Computed values

NiAs-type SnCu [P63/mmc], -2.4% biaxial strain in the (10-10) plane by HSE06 -> avg. in-plane stress (+ = tension) -3.143 GPa
PtSnTiS₆ [R3], (0001) plane strained biaxially by +1.2% by LDA -> avg. in-plane stress (+ = tension) 1.207 GPa